Calculated properties

Task: estimate the PBEsol ΔSCF on r²SCAN geometries result for a H–Ag defect pair (H_i–Ag_Zn) in wurtzite ZnO (charge 0, atom: O with 1 H at 0.98 Å and 3 Zn at 2.03 to 2.05 Å, 1.0 Å from the defect) (remark: such values missed their lab check).
Answer: O 1s binding energy shift with respect to the pristine bulk 1.50 eV

Task: estimate the r²SCAN ΔSCF result for an O atom (neighbours Ga at 1.89 Å (which has 4 O), Zn at 2.02 Å (4 O), In at 2.24 Å (6 O), In at 2.42 Å (5 O); 2.7 Å from the defect) at an O vacancy (charge 0; the missing O was bonded to 4 In; nearest metals In at 1.7 Å, In at 1.9 Å, In at 2.1 Å, In at 2.6 Å and Zn at 3.2 Å) in amorphous InGaZnO_x (In/Ga/Zn molar ratio 5/1/3) (remark: not checked against measurements; a learned potential made the glass; it may ionize in a larger cell).
Answer: O 1s XPS binding energy shift vs. the mean over O atoms in the defect-free film -0.07 eV

Q: What does HSE06 ΔSCF on r²SCAN+rVV10 geometries give for an O atom (in C2F3O2; bonded to C; accepting an H bond from O) of the adsorbed product of the step OH* + CF3COOH → O2CCF3* + H2O on amorphous SiO2 with 4.1 OH per nm² (coverage 0.69 per nm²) (remark: not checked against measurements; one small patch, and a learned potential made the glass; the surface is metastable, as it has a lower form; the product may have lower forms)?
A: The chemical shift ΔEb of the oxygen 1s binding energy relative to oxygen bonded to carbon in CF3COOH vapour is -0.52 eV.

Q: What does r²SCAN ΔSCF give for an O atom (neighbours Zn at 1.94 Å (which has 5 O), Zn at 1.99 Å (4 O), Zn at 2.00 Å (4 O), Zn at 2.01 Å (4 O)) in a-InZnO (In:Zn = 1:3) (pristine structure from quench run 3) (remark: not checked against measurements; a learned potential made the glass)?
A: The O 1s XPS binding energy shift vs. the mean over O atoms in the defect-free film is 0.39 eV.